* ordered Sc0.5In0.25Al0.25N (Cmmm, no. 65), +2% strain applied along the [100] axis: DFT (PBE) hole conductivity effective mass (directional harmonic mean) 0.276 mₑ, strain energy per atom 4.473 meV per atom, σ_uniaxial (tensile > 0) 6.455 GPa